compound & symmetry & case & functional & remark & result \\
\hline
AgCu6(1 0 0) & #71 & 5.3 Å film & HISS & doubtful: it includes the strain energy of another functional's geometry & surface energy 1.39 J/m² \\
MnAu2Ga & #225 & substitutional germanium on the gallium site (Ge_Ga), 1 in 8 & r2SCAN+rVV10 & - & density of states within about 0.4 eV of the Fermi level 0.336 states/eV per atom; spin polarisation near the Fermi level -21.84 %; largest spin moment on one atom 4.244 μB \\
Cs2In2As2O(0 1 0) & #12 & 10.8 Å film & mTASK & - & ionization energy 3.56 eV \\
VCr5W2 & #5 & - & DFT (PBEsol) & doubtful: it relaxed to a cell whose proportions differ from the given one's by over 8% & formation energy 0.02 eV per atom \\